{"formula": "VRh2Pt", "sg": "Ama2", "case": "(100) surface, 8.6 Å film", "xc": "GGA-PBEsol", "γ_surf [J/m2]": 2.5}
{"formula": "tetragonal Hf2TaIr", "sg": "P4/mmm, no. 123", "case": "(1 1 0)-oriented surface, thickness t = 6.9 Å", "xc": "HSE06", "remark": "doubtful: it includes the strain energy of another functional's geometry", "γ_surf [J/m2]": 2.1}